BaO8Se2Tl2 (No. 166) | PBEsol | elastic stiffness coefficient c33 53.84 GPa | elastic stiffness coefficient c44 12.26 GPa | ν_VRH 0.400 | polycrystalline P-wave velocity 2.732 km s⁻¹ | transverse sound velocity vt of the polycrystalline aggregate 1.115 km s⁻¹ | Debye temperature derived from elastic moduli 146.9 K